compound; space group; system; functional; remark; result
tetragonal zirconium trialuminide; -; top-surface normal (101), J ∥ [010], single crystal, specularity parameter 0, D0_23 type; r²SCAN + a Boltzmann size-effect model; "not checked against measurements; its bulk resistivity comes from a calculation that missed its lab check"; "resistivity of a 5 nm wide square wire at 295 K 40.3 μΩ cm; resistivity of a 10 nm wide square wire at 295 K 24.3 μΩ cm; resistivity of a 20 nm wide square wire at 295 K 16.1 μΩ cm"
wurtzite AlN; P63mc; Ni on Al's site; DD-RSH-CAM; this method missed its lab check on levels; "ZPL of the conduction-band-to-defect transition (initial charge state 0) 4.05 eV; lattice reorganization energy λ (e⁻ capture, initial q = 0) 0.84 eV; mean phonon energy Eph for capture of an electron by the 0 charge state 90 meV; lower bound on the Huang–Rhys factor S for electron capture in charge state 0 9.3; configuration-coordinate crossing-point barrier for electron capture by the 0 charge state 3.08 eV; peak emission energy Eem for electron capture at charge 0 (if radiative) 3.21 eV"
(benzene)(1,3-cyclohexadiene)ruthenium adsorbed on β-Si3N4(0001) with 6.0 NH2 and 6.0 NH per nm²; -; non-dissociative adsorption, θ = 0.67 nm⁻²; rev-vdW-DF2//r²SCAN+rVV10; not checked against measurements; electronic adsorption energy ΔE_ads, exothermic negative -0.56 eV
a-HfO2 (6.7 OH/nm²); -; "surface Hf atom (bonded to 7 O, and to F of the adsorbate; 4.4 Å below the adsorbate-free surface's top heavy atom; one of 2 alike) beside reacted XeF2 (split into Xe (with no bond to the surface) and 2 × F (on Hf)), adsorbate coverage of 0.84 per nm²"; PBEsol ΔSCF on r²SCAN+rVV10 geometries; "its lab check passed, but had no case like this; one small patch, and a learned potential made the glass; other products may be lower; less sure for a transition metal in a compound"; Hf 4f7/2 BE shift from the substrate signal 0.04 eV
α-cristobalite SiO2(101) surface with 4.9 single silanol groups per nm²; -; "Hf atom (in C9H17HfN2O3; bonded to 2 N and 5 C, and to O of the surface) of the adsorbed product of the step O-Hf(C5H5)(NMe2)2* + O3 → O-Hf(C5H5)(NMe2)(NMeCH2-OOOH)* (earlier: HfCp(NMe2)3 binds at O-H and loses NMe2 as HNMe2), adsorbate coverage of 0.61 per nm²"; r²SCAN ΔSCF on r²SCAN+rVV10 geometries; "not checked against measurements; the product may have lower forms; less sure for a transition metal in a compound"; "Hf 4f7/2 BE shift vs. Hf bound to 3 N and 5 C in CpHf(NMe2)3 vapor 1.19 eV; initial-state part of the Hf 4f7/2 shift (relative to Hf bonded to 3 N and 5 C in gaseous HfCp(NMe2)3) 1.62 eV; final-state (screening) part of the Hf 4f7/2 shift (relative to Hf bonded to 3 N and 5 C in gaseous HfCp(NMe2)3) -0.43 eV"
non-crystalline InGaZnO4; -; "O atom (bonded to 2 Ga and 1 Zn; to 1 In, 2 Ga and 1 Zn without the defect; 3.22 Å from the defect) at interstitial H (charge +1; as a hydroxyl; nearest metals In at 2.6 Å, In at 2.7 Å, Ga at 3.0 Å, Ga at 3.0 Å and Zn at 3.4 Å)"; DFT-r2SCAN; "not checked against measurements; a learned potential made the glass; without the cell's charged background, about 0.2 eV higher per unit of positive charge; with the core hole its sign may differ"; "O 1s binding energy shift in the initial-state approximation, relative to the O mean in the pristine film 0.15 eV; O 1s BE shift (initial state only, same atom, defective minus pristine) -0.61 eV"
isolated Co adatom on Ru(0001) whose top layer contains Si at a fraction of 1/4; -; -; transition-state theory on PBEsol; "not checked against measurements; the added element's arrangement is assumed"; "adatom hop rate per path along the easy diffusion direction at 25 °C 2400 s⁻¹; adatom hop rate per path along the easy diffusion direction at 100 °C 180000 s⁻¹; adatom hop rate per path along the easy diffusion direction at 250 °C 2.4e+07 s⁻¹; adatom hop rate per path along the easy diffusion direction at 400 °C 3.7e+08 s⁻¹"
alpha-alumina; -; vacancy on the Al sublattice, charge +1, spin 1, about C1 symmetry, nucleus: Al with 6 O at 1.84 to 2.01 Å, 1.87 Å from the atom with the most spin, mean of 2 alike; DFT-HSE06; "the state is in doubt; the isotropic part lacks core polarization"; "aluminum-27 A-tensor principal value closest to zero -8.52 MHz; intermediate-magnitude principal value of the ²⁷Al hyperfine tensor -10.3 MHz; largest-magnitude principal component of A(²⁷Al) -10.7 MHz"
H2O adsorbed on Si(110), with one H on each top Si atom; -; coverage 0.80 per nm², intact; r²SCAN+rVV10; -; "shortest adsorbate-surface O(ads)···Si(surf) contact (non-bonded) 3.43 angstrom; largest O-H bond length change upon adsorption 0.002 angstrom"
Be-substituted polar orthorhombic HfO2 with Be on 3.12% of cation sites and 1.56% of the O sites vacant to compensate it; -; single-domain (111) epitaxial film at 0% in-plane biaxial strain, single Hf31BeO63 SQS, 1 ∥ long axis, 3 ∥ polarization defined relative to the fluorite phase; DFT (LDA); not checked against measurements; "piezoelectric modulus e33 -1.80 C/m2; piezoelectric modulus e31 -1.23 C/m2; piezoelectric modulus e32 -1.45 C/m2; piezoelectric modulus e15 -0.09 C/m2; piezoelectric modulus e24 0.64 C/m2"
V5SiB2; I4/mcm; r2SCAN structure; LAK + Boltzmann transport with a constant mean free path; not checked against measurements; "[ρ(B) − ρ(0)]/ρ(0) (orbital, B ⊥ J, mean of three axes, Bλ = 100 T nm) 2.0 %; [ρ(B) − ρ(0)]/ρ(0) (orbital, B ⊥ J, mean of three axes, Bλ = 1000 T nm) 53 %; relative resistivity change from orbital motion in a longitudinal magnetic field, averaged over three axes at Bℓ = 100 T nm 0.67 %; relative resistivity change from orbital motion in a longitudinal magnetic field, averaged over three axes at Bℓ = 1000 T nm 11 %"
interstitial O at the coincidence interface of Al3Sc(111) with Ru(0001); -; one solute atom per 0.87 nm², matched at 3:13 surface cells, rotated by 16.1°, Ru strained by 2.7% and 2.7%; RPBE; "the same calculation in r2SCAN missed its lab check; an idealized interface, with no sites tried inside the Ru; the conductor would break within itself first"; Rice-Wang change in work of separation per solute atom, solute on the Al3Sc fracture surface (negative if embrittling) -1.13 eV
bare Cu(111); -; "C atom (in C2H6Si; bonded to 3 H and Si; one of 2 alike) of the adsorbed product of the step SiMe3* → SiMe2* + Me* (earlier: SiMe3(NMe2) dissociates at its bond to NMe2), coverage 1.14 per nm²"; RPBE ΔSCF on r²SCAN+rVV10 geometries; "its lab check passed, but had no case like this; the product may have lower forms"; C 1s binding energy (referenced to the Fermi level, calibrated to one measured line) 283.95 eV
NH on the (111) surface of platinum; -; -; optB88-vdW//rev-vdW-DF2; the same calculation in rev-vdW-DF2 missed its lab check; formation energy relative to NH3(g) and H2(g) 0.23 eV
gas-phase PH2⁺ production via e⁻ + PH2(CF3) → PH2⁺ + CF3 + 2e⁻; -; -; B2GP-PLYP-D3(BJ)//ωB97X-D3(BJ); not checked against measurements; minimum energy thermochemically required for the reaction at 0 K 12.76 eV
Mo on Al's site in a stack of amorphous Al2O3 between Mo(110) electrodes; -; interface 1, 2.3 Å from the electrode's outermost plane, site with 4 O neighbours, 8.9×10¹³ per cm²; DFT-PBEsol; "one site in one model; the defect moves or rebonds away from this site; includes another atom's leaving its site"; "number of electrons the electrode gains from the defect, from Bader analysis 0.15; Bader partial charge of Mo 1.52 e"
wz-Al0.75Sc0.25N with a cation-site B concentration of 8.33%; -; cell and ions relaxed to zero stress, single Al32Sc12B4N48 SQS cell; r²SCAN+rVV10; -; c-axis longitudinal acoustic velocity with piezoelectric stiffening 9.36 km/s
H-covered diamond(111); -; reaction CH3(g) + H* → CH4(g) (abstraction by a radical) at a surface C atom, surface supercell of 0.88 nm²; transition-state theory on ωB97M-V//r²SCAN+rVV10; r2SCAN+rVV10 missed its lab check on barriers; "decadic logarithm of the rate per available site in 1/s, from the gas phase over the barrier, at 1 Torr and 700 °C 1.7; decadic logarithm of the rate per available site in 1/s, from the gas phase over the barrier, at 1 Torr and 900 °C 2.2; decadic logarithm of the rate per available site in 1/s, from the gas phase over the barrier, at 1 Torr and 1100 °C 2.5"
Al(iPr-amd)(C2H5) adsorbed on Al-terminated θ-CuAl2(001); -; iPr-amd: N,N'-diisopropylacetamidinate; rev-vdW-DF2; -; largest C-N bond length inside the adsorbate 1.56 angstrom
GaN in the P63mc structure containing 9.2×10²⁰ oxygen impurities per cubic centimeter on 2.08% of the nitrogen lattice positions; -; periodically repeated neutral dopants, lattice constants fixed at the undoped r2SCAN values; DFT-r2SCAN; the same calculation in HSE06 missed its lab check; change in optical m* on switching on spin-orbit coupling for the pristine host in the rigid-band approximation (RBA) at the same n-type carrier density 0.0 %
(100) germanium with a 2×1 dimer reconstruction and every dimer atom singly H-terminated; -; etch step (*Ge)2(*GeH)GeH + MeOH(g) → (*Ge)2(*GeH)Ge(OCH3) + H2(g) (MeOH replacing H), in-plane cell area of 1.28 nm²; rev-vdW-DF2//r²SCAN+rVV10; r2SCAN+rVV10 missed its lab check on barriers; "reaction barrier measured from the adsorbed initial state 1.54 eV; ΔE‡ measured from the separated reactants 1.24 eV; energy barrier for the back reaction from the adsorbed product complex 1.55 eV; overall Ea (max. rise from any state to a later one, incl. desorption) 1.54 eV"
bare W(110) surface; -; "tetrakis(dimethylamido)hafnium adsorbed on a full inhibitor layer of hexamethyldisilazane (bound by SiMe3(NHSiMe3) → Si2C6H18N* + ½ H2; 2.0 per nm²), 1.48 nm² supercell, gas pressure 10 Pa"; transition-state theory on rev-vdW-DF2//r²SCAN+rVV10; "not checked against measurements; with estimated vibrations"; lg θeq for molecular adsorption at 250 °C, with no reactions considered -10.8
Mg/La co-doped SrTiO3 perovskite (1 Mg replacing Ti and 2 La replacing Sr per 8 f.u.); -; most stable configuration found, fully relaxed, P1 symmetry, pseudocubic a ≤ b ≤ c; DFT-PBEsol; "the same calculation in r2SCAN+rVV10 missed its lab check; functionals disagree on how polar it is; the cell is polar, so this may be a frozen ferroelectric's response; omits the quantum motion that keeps real SrTiO3 non-polar"; "soft-mode wavenumber along a 96 cm⁻¹; soft-mode frequency along the b axis 96 cm⁻¹; ω_soft (E ∥ c) 43 cm⁻¹; Δε_soft/ε_ion along a 0.11; soft-mode share of the b-axis lattice permittivity 0.41; soft-mode fraction of the ionic dielectric tensor component ε_ion,cc 0.12"
In-Zn-O in the amorphous phase (In:Zn at. ratio 1:5); -; "O atom (bonded to 5 Zn; to 1 In and 3 Zn without the defect; 3.52 Å from the defect) at interstitial H (charge +1; as a hydroxyl; nearest metals Zn at 2.4 Å, Zn at 2.4 Å, Zn at 2.4 Å, Zn at 2.5 Å and Zn at 2.5 Å)"; LAK on r²SCAN geometries; "such values missed their lab check; a learned potential made the glass"; nuclear quadrupole coupling constant C_Q of ¹⁷O -1.52 MHz
In-Ga-O in the amorphous phase (In:Ga at. ratio 1:2); -; O atom (bonded to 1 In and 3 Ga at 1.86 to 2.28 Å), quenched structure 1, no defects; LAK on r²SCAN geometries; "such values missed their lab check; a learned potential made the glass"; nuclear quadrupole coupling constant C_Q of ¹⁷O -3.58 MHz
surface decomposition of SiHI3* to SiHI2* + I* on the Si termination of NbSi2(10-12); -; -; harmonic transition-state theory on rev-vdW-DF2; "this method missed its lab check on barriers; the barrier may be too low, as DFT didn't follow the whole path"; "common logarithm of the rate constant of the back reaction in s⁻¹ per site, at 300 °C and unit coverages 6.6; reactive sticking coefficient at 300 °C (log10) 0.0"
gaseous CH2(SiCl3)2; -; name: bis(trichlorosilyl)methane; CCSD(T)//ωB97X-D3(BJ); -; "adiabatic IE 10.76 eV; adiabatic electron affinity EA_ad 0.60 eV"
antipolar orthorhombic (Pbca) HfO2 with Ce on 6.25% of the cation sites; -; clamped to the polar phase's (111) plane at +3% biaxial strain, in its own lowest orientation, one quasi-random Hf30Ce2O64 cell; r²SCAN+rVV10; not checked against measurements; "minimum pseudocubic lattice parameter 5.102 angstrom; median of the three pseudocubic lattice parameters 5.129 angstrom; longest pseudocubic axis 5.301 angstrom"
Mo(NH)F5* + H* → Mo(NH)F4* + HF* on the Mo/N-terminated β-Mo2N(001) surface; -; -; rev-vdW-DF2; this method puts whole depositions too far uphill; reaction energy for separately adsorbed reactants and products -0.79 eV
SiF2/Ir(111), clean surface; -; non-dissociative adsorption, θ = 0.98 nm⁻²; vdW-DF2; -; length of the shortest adsorbate-to-surface Si-Ir bond 2.39 angstrom
the reaction cyclo[CCHCH(O)CHCHCH]* + O* → cyclo[CCCH(O)CHCHCH]* + OH* on Mo(110); -; -; optB88-vdW//rev-vdW-DF2; the same calculation in rev-vdW-DF2 missed its lab check; activation barrier with respect to the separately adsorbed reactants 2.01 eV
CH4 adsorbed on Si-terminated hexagonal MoSi2(10-11); -; -; detailed balance with unit sticking on rev-vdW-DF2; this method missed its lab check on binding energies; "log10 k_des (s⁻¹) at 200 °C 11.2; log10 k_des (s⁻¹) at 300 °C 11.3; log10 k_des (s⁻¹) at 400 °C 11.4"